DFT results

Ti₈C₅O₃ (R3̄m) was studied in r²SCAN, where its ρλ along the worst axis equals 19.3 ×10⁻¹⁶ Ω m².

SrMg₅In₂ (Immm) was studied in r²SCAN, where its ρλ along the worst axis equals 20.7 ×10⁻¹⁶ Ω m².